Computed values

| formula | symmetry | case | functional | remark | result |
|---|---|---|---|---|---|
| Ga₆AsP₂Sb₃ | C2/m | fixed In₆AsP₂Sb₃ cell | DFT-PBEsol | without LO-TO splitting | highest phonon wavenumber at q = 0 (without LO–TO splitting) 209 cm⁻¹ |
| HfZrIn | I4mm | - | r2SCAN+SOC | - | near-Fermi-level density of states (DOS, window half-width ≈ 0.2 eV) 0.928 states/eV per atom; mean Fermi velocity ⟨vF⟩ 3.774 10⁵ m/s |